Computed values

Calculations on Al2O6W [No. 136] with GW (G0W0@r2SCAN) yield a calculated bandgap energy of 3.50 eV.